Simulation summary

[HSE06] CdI2-type MgI₂(101̄1) surface, top layer I, then Mg, from the bulk band edges: electron affinity (EA) = 3.00 eV
[r2SCAN with HSE06 band edges] Sr₂P₂S₆ (P2₁/c, monoclinic), H interstitial: (1-/1+) transition level above the valence band = 2.34 eV, (1-/1+) transition level below the conduction band = 1.93 eV
[HSE06] SrZr(PO₄)₂(011) surface (P1̄, triclinic), top layer O (out of 3 O), then 2 O (out of 3 O) and O, from the bulk band edges: E_vac − E_VBM = 9.10 eV
[HSE06] CdTe, As atom occupying a Te lattice site paired with an As atom occupying a Te lattice site (remark: the host may rearrange around As_Te–As_Te(0); a lower state of As_Te–As_Te(+1) may be missing): metastable (0/1+) donor level above the valence band = 0.59 eV, metastable (0/1+) donor level below the conduction band = 0.92 eV
[HSE06] YAB (YAl₃(BO₃)₄), Zr atom occupying an Y lattice site: (0/1+) donor level above the valence band = 4.60 eV, (0/1+) donor level below the conduction band = 2.76 eV, (1-/0) acceptor level above the valence band = 6.48 eV, (1-/0) acceptor level below the conduction band = 0.89 eV, (2-/1-) double acceptor level above the valence band = 6.48 eV, (2-/1-) double acceptor level below the conduction band = 0.89 eV
[r2SCAN] ZrIn3 (I4/mmm), (101) surface, ending in half a plane of In over In and Zr: shift of the outer In atoms toward the vacuum, relative to the slab midplane = -0.14 angstrom
[r2SCAN on a learned potential's paths] Y₂Al (Pnma, orthorhombic), V_Y migration, path: the easiest: Em = 0.49 eV
[r2SCAN] Sr2NiReO6 (I4/m), (001) surface, ending in half a plane of Sr2O2 over NiReO4: surface formation energy = 1.17 J/m^2
[r2SCAN with HSE06 band edges] melilite-type Sr₂ZnSi₂O₇, Al atom occupying a Si lattice site (remark: further charges may be stable): N_unpaired (q = 0) = 1, N_unpaired (q = -1) = 0.00
[r2SCAN] Ti2AlN (R3m): calculated VBM–CBM gap = 0.00 eV [measured: Ti2AlN (MAX phase, P63/mmc): band gap = 0 eV (a metal, no gap)]
[r2SCAN] Co3CuN (Pm-3m), (110) surface, ending in half a plane of Co over CoCuN: shift of the outer Co atoms toward the vacuum, relative to the slab midplane = -0.15 angstrom
[r2SCAN] AlAs, Si atom occupying an Al lattice site paired with an O atom occupying an As lattice site: (1+/2+) double donor level above the valence band = -0.03 eV, (0/1+) donor level above the valence band = 0.52 eV